Calculated properties

According to r²SCAN-D4//ωB97X-D3(BJ), the gas-phase dissociative ionization e⁻ + Cu(OH)(iPr-amd) → Cu(OH) + iPr-amd⁺ (rearranged) + 2 e⁻ (iPr-amd: N,N'-diisopropylacetamidinato) (remark: not checked against measurements) has a thermochemical threshold energy at 0 K of 8.77 eV.

According to CCSD(T)//ωB97X-D3(BJ), dissociative electron attachment to gas-phase VCl3(NCO) forming NCO⁻ and VCl3 (remark: not checked against measurements; some of this molecule's thresholds have a large triples correction) has a thermochemical threshold energy at 0 K of -0.14 eV.

According to PBE0-D3(BJ)//ωB97X-D3(BJ), the gas-phase dissociative electron attachment e⁻ + AlMe2(NC4H8) → AlMe(NC4H8)⁻ + CH3 (ligand: pyrrolidino) (remark: not checked against measurements) has a thermochemical threshold energy at 0 K of 2.50 eV.

At the B2GP-PLYP-D3(BJ)//ωB97X-D3(BJ) level, the gas-phase dissociative ionization e⁻ + Ti(OMe)3(OSiMe3) → Ti(OMe)3⁺ + OSiMe3 + 2 e⁻ (remark: not checked against measurements) shows a thermochemical threshold energy at 0 K of 11.46 eV.

At the r²SCAN-D4//ωB97X-D3(BJ) level, the gas-phase ion-pair formation e⁻ + Sc(NMe2)2(OH) → Sc(NMe2)(OH)⁺ + NMe2⁻ + e⁻ (remark: not checked against measurements) shows a thermochemical threshold energy at 0 K of 8.57 eV.

At the ωB97M-V//ωB97X-D3(BJ) level, the gas-phase dissociative electron attachment e⁻ + Ti(OMe)4(NHMe2) → Ti(OMe)4⁻ + HNMe2 (remark: not checked against measurements) shows a thermochemical threshold energy at 0 K of 0.12 eV.

At the r²SCAN-D4//ωB97X-D3(BJ) level, gas-phase electron-impact dissociative ionization of Co(CO)2(NO)·THF to neutral Co(CO)2(NO) + THF⁺, with 2 electrons outgoing (thf: tetrahydrofuran) (remark: not checked against measurements) shows a thermochemical threshold energy at 0 K of 9.77 eV.

At the ωB97M-V//ωB97X-D3(BJ) level, e + SbCl3(THF) → SbCl2(THF)⁻ + Cl (gas-phase dissociative attachment, anion as a weakly bound complex of fragments) (thf: tetrahydrofuran) (remark: not checked against measurements) shows a thermochemical threshold energy at 0 K of 1.54 eV.